First-principles data

Formula, System, Method, Result
gaseous ScH(iPr)2, name: hydridodiisopropylscandium, ωB97M-V//ωB97X-D3(BJ), C 2p character of the orbital vacated on vertical ionization 68 %; H 1s character of the orbital vacated on vertical ionization 16 %; Sc 3d character of the orbital vacated on vertical ionization 9 %; RMS radius of the orbital vacated by vertical ionization 2.2 angstrom
gaseous BMe3(NHMe2), name: (dimethylamine)trimethylboron, ωB97M-V//ωB97X-D3(BJ), C 2p character of the orbital vacated on vertical ionization 63 %; B 2p character of the orbital vacated on vertical ionization 18 %; H 1s character of the orbital vacated on vertical ionization 13 %; C 2s character of the orbital vacated on vertical ionization 4 %; RMS radius of the orbital vacated by vertical ionization 1.8 angstrom
gaseous GaCp3, name: tris(cyclopentadienyl)gallium, ωB97M-V//ωB97X-D3(BJ), C 2p character of the orbital vacated on vertical ionization 98 %; RMS radius of the orbital vacated by vertical ionization 2.1 angstrom